Computed values

| Compound | Space group | Case | Method | Remark | Result |
|---|---|---|---|---|---|
| PoSe3 | P21/m | (20-1) surface | r²SCAN+rVV10 | perhaps lowered by a distortion | surface energy σ 0.21 J m⁻² |
| KI | P63/mmc | - | r2SCAN | - | net magnetization 0.00 μB per atom |
| WZnSi (tungsten zinc silicide) | Cmcm | - | a learned potential, on a structure that the potential relaxed and DFT didn't | - | equilibrium volume V_0 from ML force field relaxation only (no DFT relaxation) 14.17 Å3/atom; MLIP formation energy (MLIP-relaxed structure, no DFT relaxation) 0.081 eV atom⁻¹; MLIP energy above competing phases (MLIP-relaxed structure, no DFT relaxation) 231 meV per atom |
| AlAsSeZn | P3m1 | temperature: 300, grain: 20 | HSE06 | - | κ_L along the highest-κ_L direction (BTE, HSE06, 300 K) 19.21 W/m-K; isotropic average of κ_l at room temperature in the absence of isotopic disorder (HSE06 Boltzmann transport calculation) 19.22 W/m-K; relative weight of the four-phonon channel in the scattering of phonons that carry heat, from HSE06-based Boltzmann transport at room temperature 12.5 %; phonon MFP at 50% of cumulative κ_L at room temperature from the HSE06 Boltzmann transport equation 120.3 nm; lattice thermal conductivity along the a axis at room temperature from the Boltzmann transport equation with HSE06 19.21 W/m-K; lattice thermal conductivity along the b axis at room temperature from the Boltzmann transport equation with HSE06 19.21 W/m-K |
| Hf4ZrAl3C7 (hafnium zirconium aluminum carbide) | P3m1 | - | Ziman's formula (on r²SCAN's electron-phonon coupling, with PBEsol's spin-orbit correction) | - | (1/ρ)(dρ/dT) of the phonon-limited resistivity at room temperature in r2SCAN with any SOC correction 0.469 % per K |
| Na2PdS2 (sodium palladium sulfide) | Cmc2_1 | - | PBEsol | - | net magnetization 0.00 μB per atom |
| (11-1) ordered Zr0.5Ti0.5O2 surface | Pc | - | r²SCAN+rVV10 | - | surface energy σ 1.51 J m⁻² |
| Ca3Ta2Si (calcium tantalum silicide) | P4/nmm | (001) surface | r2SCAN | - | work function 3.10 eV |
| LaIr3B2 (lanthanum iridium boride) | P6/mmm | - | HSE06 | - | crystallographic density D_x 14.96 g/cc; decomposition energy (negative if stable) 33 meV per atom |
| ReRu2GaGe4 | P-4n2 | - | r2SCAN | - | crystallographic density D_x 10.32 g/cc; decomposition energy (negative if stable) 15 meV per atom; E_coh per atom 5.01 eV atom⁻¹ |
| Rb2LiSbF6 | Fm-3m | - | rev-vdW-DF2 | - | cell volume per atom 16.0 Å3/atom |
| Ba2LaAgTi4O12 | Amm2 | - | r²SCANh | - | net magnetization 0.00 μB per atom |
| (11-21) vanadium digermanide surface | P6_222 | - | r2SCAN | - | surface energy σ 1.22 J m⁻² |
| (0001) Mo2S4Se2W surface | R3m | - | r²SCAN+rVV10 | - | surface energy σ 0.19 J m⁻² |
| CuPd4O5 (copper palladium oxide) | Ama2 | temperature: 300 | Boltzmann equation in r²SCAN+U | without scattering by electrons or spins | κ_l,avg at room temperature from r²SCAN+U 47.4 W/m-K; lattice thermal conductivity along the least conductive direction at room temperature (BTE, r2SCAN+U) 40.25 W/m-K; κ_lat anisotropy ratio (max/min) at room temperature from BTE calculations using r2SCAN with a Hubbard U correction 1.30 |
| Ca4MgNi3H12 (calcium magnesium nickel hydride) | Im-3m | - | r2SCAN | - | crystallographic density D_x 3.35 g/cc; decomposition energy (negative if stable) 97 meV per atom; E_coh per atom 3.03 eV atom⁻¹; DOS(E_F) 0.16 per eV per atom |
| cupric oxide | P4_2/m | - | r²SCAN+U | - | net magnetization 0.00 μB per atom |
| CaZn2Al2Ge2 (calcium zinc aluminum germanide) | P-3m1 | - | PBEsol | - | room-temperature resistivity 23.4 micro-ohm cm |
| Ge4K7Na3S17Zn4 | P-43m | - | HSE06 | - | calculated minimum direct energy gap 3.32 eV; crystallographic density D_x 2.63 g/cc; decomposition energy (negative if stable) 24 meV per atom |
| (101) rutile ruthenium dioxide surface | - | - | r2SCAN | - | surface energy σ 1.60 J m⁻² |
| indium bismuthide | P4/mmm | - | PBEsol | - | crystallographic density D_x 9.39 g/cc; decomposition energy (negative if stable) 37 meV per atom; DOS(E_F) 0.55 per eV per atom |
| Ti5Cd4C3 | R-3m | - | PBEsol | - | room-temperature resistivity 16.0 micro-ohm cm |
| In5Te4Br | I4/mmm | start: r²SCAN | G₀W₀@r²SCAN | - | hot-electron lifetime at 2 eV (G0W0) 13.2 fs; electron λ_inel (2 eV, G₀W₀) 7.3 nm; G0W0 quasiparticle lifetime of holes 2 eV below the Fermi level 7.8 fs; G0W0 hole inelastic mean free path at 2 eV 3.3 nm; electron λ_inel (5 eV, G₀W₀) 1.5 nm |
| Ge3Si | P-4m2 | - | r²SCANh | without LO-TO splitting | highest Γ-point phonon frequency 410 cm-1 |